Computed values

HSE predicts that N on O's site next to a vacancy of Al in theta-Al2O3 (space group C2/m) (charge -2, spin 1, on the Al site with 4 O at a mean 1.77 Å and the O site with 3 Al at a mean 1.83 Å, about Cs symmetry, nucleus: O with 3 Al at 1.76 to 1.85 Å, 2.7 Å from the atom with the most spin, mean of 2 alike) has a principal component of A(¹⁷O) with the smallest absolute value of -3.09 MHz, a ¹⁷O A-tensor eigenvalue of intermediate magnitude of -3.22 MHz, a ¹⁷O HFC principal value Aii (greatest in magnitude) of -9.61 MHz and a core-polarisation term of the isotropic ¹⁷O HFCC of 1.38 MHz.